First-principles data

| Compound | Symmetry | Functional | Result |
|---|---|---|---|
| AuYS2 | P63/mmc | r2SCAN+rVV10 | elastic constant (C11) 74.6 GPa; elastic constant (C12) 33.6 GPa; elastic constant (C13) 58.4 GPa; elastic constant (C33) 207 GPa; elastic constant (C44) -0.1 GPa |
| Cu2AsS4 | I-42m | r2SCAN | elastic constant (C11) 55.5 GPa; elastic constant (C12) 27.6 GPa; elastic constant (C13) 44.9 GPa; elastic constant (C33) 72.1 GPa; elastic constant (C44) 29.5 GPa; elastic constant (C66) 21.3 GPa |
| 51R-SiC | R3m | r2SCAN | elastic constant (C11) 524 GPa; elastic constant (C12) 110 GPa; elastic constant (C13) 51.6 GPa; elastic constant (C33) 575 GPa; elastic constant (C44) 174 GPa; elastic constant (C14) 3.2 GPa |
| AlZnNiCo | P4mm | r2SCAN | elastic constant (C11) 227 GPa; elastic constant (C12) 135 GPa; elastic constant (C13) 125 GPa; elastic constant (C33) 208 GPa; elastic constant (C44) 137 GPa; elastic constant (C66) 138 GPa |
| Ga6Ir5 | Immm | r2SCAN | elastic constant (C44) 67.0 GPa; elastic constant (C55) 65.3 GPa; elastic constant (C66) 76.4 GPa |
| SrPbO2H2Br2 | Cm | r2SCAN | elastic constant (C44) 13.0 GPa; elastic constant (C55) 13.7 GPa; elastic constant (C66) 10.2 GPa; elastic constant (C15) -7.2 GPa; elastic constant (C25) -2.9 GPa; elastic constant (C35) -3.1 GPa |
| C9H13NO6S | P21 | r2SCAN+rVV10 | elastic constant (C11) 23.9 GPa; elastic constant (C12) 20.9 GPa; elastic constant (C13) 11.5 GPa; elastic constant (C22) 28.2 GPa; elastic constant (C23) 13.4 GPa; elastic constant (C33) 63.8 GPa |
| CuGe2As3 | Imm2 | r2SCAN | elastic constant (C11) 129 GPa; elastic constant (C12) 29.1 GPa; elastic constant (C13) 55.3 GPa; elastic constant (C22) 140 GPa; elastic constant (C23) 49.8 GPa; elastic constant (C33) 110 GPa |
| Sn3MgBa2 | Cm | r2SCAN | elastic constant (C46) -3.3 GPa |
| 6H-perovskite Ir2BiBa3O9 | - | r2SCAN | elastic constant (C44) 38.5 GPa; elastic constant (C55) 46.8 GPa; elastic constant (C66) 44.8 GPa; elastic constant (C15) 6.3 GPa; elastic constant (C25) -3.7 GPa; elastic constant (C35) -7.5 GPa |
| C10H2F4 | P21/c | r2SCAN+rVV10 | elastic constant (C46) 1.7 GPa |
| Ga2Pt2O7 | Fd-3m | r2SCAN | elastic constant (C11) 446 GPa; elastic constant (C12) 115 GPa; elastic constant (C44) 72.5 GPa |
| AlPd2Ba | Pmmn | r2SCAN | elastic constant (C44) 15.2 GPa; elastic constant (C55) 10.5 GPa; elastic constant (C66) 28.3 GPa |
| C16H12Mn3N2O16 | P-1 | r2SCAN+rVV10 | elastic constant (C24) 4.4 GPa; elastic constant (C25) 1.5 GPa; elastic constant (C26) 11.7 GPa; elastic constant (C34) -9.7 GPa; elastic constant (C35) -3.1 GPa; elastic constant (C36) 8.4 GPa |
| Sc2YCaSe4 | P2/m | r2SCAN | elastic constant (C44) 62.6 GPa; elastic constant (C55) 62.9 GPa; elastic constant (C66) 46.6 GPa; elastic constant (C15) -23.1 GPa; elastic constant (C25) 24.9 GPa; elastic constant (C35) -0.2 GPa |
| SnMgF4 | P-1 | r2SCAN | elastic constant (C44) 31.0 GPa; elastic constant (C55) 41.2 GPa; elastic constant (C66) 39.6 GPa; elastic constant (C14) -6.7 GPa; elastic constant (C15) 8.1 GPa; elastic constant (C16) -4.8 GPa |
| PdRhYGe2 | P4/nmm | r2SCAN | elastic constant (C11) 188 GPa; elastic constant (C12) 110 GPa; elastic constant (C13) 120 GPa; elastic constant (C33) 174 GPa; elastic constant (C44) 40.4 GPa; elastic constant (C66) 70.3 GPa |
| ZnSr2Ba8 | Immm | r2SCAN | elastic constant (C11) 18.5 GPa; elastic constant (C12) 0.7 GPa; elastic constant (C13) 4.8 GPa; elastic constant (C22) 23.1 GPa; elastic constant (C23) 6.3 GPa; elastic constant (C33) 22.3 GPa |
| YbRbBr3 | Pnma | r2SCAN+rVV10 | elastic constant (C11) 40.9 GPa; elastic constant (C12) 14.1 GPa; elastic constant (C13) 20.9 GPa; elastic constant (C22) 45.6 GPa; elastic constant (C23) 14.8 GPa; elastic constant (C33) 26.9 GPa |
| PtGeSe | Pca21 | r2SCAN | elastic constant (C44) 62.9 GPa; elastic constant (C55) 65.9 GPa; elastic constant (C66) 63.9 GPa |
| C6H16F4N2Si | P21 | r2SCAN+rVV10 | elastic constant (C11) 35.1 GPa; elastic constant (C12) 7.4 GPa; elastic constant (C13) 7.3 GPa; elastic constant (C22) 29.0 GPa; elastic constant (C23) 9.9 GPa; elastic constant (C33) 23.8 GPa |
| BaBPO5 | P3121 | r2SCAN | elastic constant (C11) 147 GPa; elastic constant (C12) 59.4 GPa; elastic constant (C13) 40.4 GPa; elastic constant (C33) 238 GPa; elastic constant (C44) 36.5 GPa; elastic constant (C14) 4.4 GPa |
| Zr2Sc6N | C2/c | r2SCAN | elastic constant (C46) 0.7 GPa |
| NiCeP | P63/mmc | r2SCAN | elastic constant (C11) 201 GPa; elastic constant (C12) 71.5 GPa; elastic constant (C13) 62.1 GPa; elastic constant (C33) 173 GPa; elastic constant (C44) 63.6 GPa |
| Al12Ru4Y3 | P63/mmc | r2SCAN | elastic constant (C11) 248 GPa; elastic constant (C12) 90.8 GPa; elastic constant (C13) 61.0 GPa; elastic constant (C33) 256 GPa; elastic constant (C44) 74.7 GPa |
| Tutton salt Tl2Mg(SO4)2·6H2O | - | r2SCAN | elastic constant (C46) 0.3 GPa |
| Cu4PtSr | P-6m2 | r2SCAN | elastic constant (C11) 148 GPa; elastic constant (C12) 78.8 GPa; elastic constant (C13) 84.8 GPa; elastic constant (C33) 208 GPa; elastic constant (C44) 49.4 GPa |
| AuAg5F8 | I-4 | r2SCAN | elastic constant (C11) 63.1 GPa; elastic constant (C12) 46.0 GPa; elastic constant (C13) 37.9 GPa; elastic constant (C33) 66.8 GPa; elastic constant (C44) 7.6 GPa; elastic constant (C66) 13.6 GPa |
| Ta | Pm-3n | r2SCAN | elastic constant (C11) 320 GPa; elastic constant (C12) 149 GPa; elastic constant (C44) 61.3 GPa |
| Ga3Pt2Mg4 | C2/m | r2SCAN | elastic constant (C46) -14.2 GPa |
| Zn3B2O6 | P-1 | r2SCAN | elastic constant (C24) -7.0 GPa; elastic constant (C25) -3.6 GPa; elastic constant (C26) -44.8 GPa; elastic constant (C34) -14.8 GPa; elastic constant (C35) -12.3 GPa; elastic constant (C36) -13.7 GPa |
| SbSeS5 | P1 | r2SCAN+rVV10 | elastic constant (C24) 1.3 GPa; elastic constant (C25) -0.1 GPa; elastic constant (C26) -0.4 GPa; elastic constant (C34) -0.3 GPa; elastic constant (C35) 1.5 GPa; elastic constant (C36) -1.0 GPa |